Relaxed structures from a DFT study of the etch step H(g) → H (on its neighbour Si), with the surface's Si-Si parted (the first reaction of H• near the Si-Si back bond of (*Ge)(*GeCl)(*Si)SiCl) on Si0.5Ge0.5(100)-(2×1), with one Cl on each dimer atom

They can include metastable forms and reference structures, such as a clean host or a free molecule. Learned potentials proposed many of the starting structures, and made any amorphous part.

A slab (Cl8Ge28H17Si28, net moment 1 μB), relaxed in r2SCAN+rVV10 with the first 32 atoms held:
81
Lattice="11.0667 0 0 0 11.0667 0 0 0 25" pbc="T T F"
H 3.596 0.844 6.008
H 9.13 0.837 6.005
H 4.705 1.918 6.013
H 10.255 1.961 6.027
H 0.814 3.578 6.035
H 6.37 3.603 6.013
H 1.926 4.693 6.019
H 7.489 4.716 6.039
H 9.122 6.337 6.039
H 3.593 6.367 6
H 4.722 7.495 6.027
H 10.248 7.492 6.04
H 0.82 9.111 6.042
H 6.348 9.117 6.04
H 1.931 10.231 6.012
H 7.464 10.232 6.009
Ge 2.767 0 6.954
Ge 8.3 0 6.954
Si 0 2.767 6.954
Ge 5.533 2.767 6.954
Ge 2.767 5.533 6.954
Si 8.3 5.533 6.954
Si 0 8.3 6.954
Si 5.533 8.3 6.954
Si 1.383 1.383 8.337
Ge 6.917 1.383 8.337
Si 4.15 4.15 8.337
Ge 9.683 4.15 8.337
Si 1.383 6.917 8.337
Si 6.917 6.917 8.337
Ge 4.15 9.683 8.337
Ge 9.683 9.683 8.337
Si 2.724 2.805 9.668
Si 0.047 5.514 9.697
Ge 5.537 5.533 9.717
Ge 2.754 8.28 9.735
Si 8.258 8.301 9.682
Si 5.546 11.047 9.71
Ge 0.002 0.044 9.757
Ge 8.332 2.743 9.78
Ge 4.114 1.382 10.985
Ge 9.659 6.897 10.988
Si 1.365 4.126 11.121
Si 6.938 4.164 11.062
Si 1.401 9.702 11.058
Si 9.715 1.401 11.216
Ge 4.164 6.922 11.209
Ge 6.905 9.664 11.157
Ge 5.537 2.773 12.365
Si 8.281 5.54 12.377
Ge 11.054 8.322 12.363
Si 2.769 11.056 12.374
Si 0.033 2.767 12.567
Ge 2.729 5.491 12.589
Si 5.538 8.306 12.631
Ge 8.337 11.06 12.613
Si 1.434 1.296 13.823
Si 4.104 9.768 13.846
Ge 6.832 1.416 13.923
Ge 4.22 4.097 13.93
Ge 9.653 4.228 13.866
Si 6.97 6.845 13.851
Ge 1.294 6.964 13.914
Si 9.774 9.627 13.893
Si 5.015 0.446 15.125
Ge 3.27 2.182 15.11
Ge 7.759 3.323 15.134
Si 6.035 5.093 15.126
Si 10.552 6.036 15.149
Ge 8.815 7.78 15.09
Ge 2.248 8.879 15.091
Si 0.481 10.607 15.078
Cl 11.054 0.068 16.994
Cl 5.527 5.63 17.034
Cl 5.495 11.001 17.047
Cl 2.72 2.684 17.14
Cl 11.042 5.533 17.068
Cl 8.253 8.348 17.1
Cl 2.753 8.398 17.138
Cl 8.273 2.809 17.169
H 8.326 5.636 18.527
